First-principles data

AgTaPt2 (Pmm2) / optB88-vdW (remark: doubtful: it includes the strain energy of another functional's geometry) / ΔE_f -0.32 eV atom⁻¹
InGa2AlSbAs3 (Amm2) / PET-MAD-S 1.6 (machine-learned potential) / ΔE_f -0.36 eV atom⁻¹
HfAg5 (P4/mmm) / r2SCAN meta-GGA / ΔE_f 0.04 eV atom⁻¹
ScNbO4 (P21/c) / SevenNet-0 (machine-learned potential) / ΔE_f -3.02 eV atom⁻¹
Li2ReBr6 (R-3) / GGA-PBEsol (remark: not the ground state; doubtful: it includes the strain energy of another functional's geometry) / ΔE_f -1.03 eV atom⁻¹
Ag2TlBSe4 (I-4) / r2SCAN+rVV10 (remark: doubtful: it includes the strain energy of another functional's geometry) / ΔE_f -0.17 eV atom⁻¹
Heusler TiFe2Si / BEEF-vdW / ΔE_f -0.68 eV atom⁻¹
InB3Sb2As2 (Cm) / PET-OMAD-S (machine-learned potential) / ΔE_f 0.35 eV atom⁻¹